DFT results

r²SCAN gives Ca3SbAs in Pnma a density of 3.56 g/cm³, an energy above competing phases of -1 meV/atom and a cohesive energy of 3.63 eV/atom.
r²SCAN gives SnCoZr in Pnma a density of 8.03 g/cm³ and a cohesive energy of 4.97 eV/atom.
GGA-PBE predicts that Th2CN in R-3m has a density of 11.06 g/cm³, an energy above competing phases of -17 meV/atom, a cohesive energy of 7.36 eV/atom and a states at Fermi level of 0.34 per eV per atom.
r²SCAN predicts that Re2ScSiC in Cmcm has a density of 10.23 g/cm³, an energy above competing phases of 97 meV/atom, a cohesive energy of 6.62 eV/atom and a states at Fermi level of 0.45 per eV per atom.